DFT results

| compound | case | method | remark | stable charge with the Fermi level at the VBM of amorphous In2O3 [e] | stable charge with the Fermi level at the CBM of amorphous In2O3 [e] |
|---|---|---|---|---|---|
| oxygen interstitial close to the amorphous HfO2/amorphous In2O3 interface | 1.0 Å from interface 1 in the amorphous In2O3 layer, with 1 Hf and 2 In nearest neighbors at charge +2 versus 2 Hf and 2 In at charge -2 | HSE06 | one site in one model; shallow levels aren't counted; the defect moves or rebonds away from this site; its depth differs with its charge | 2 | -2 |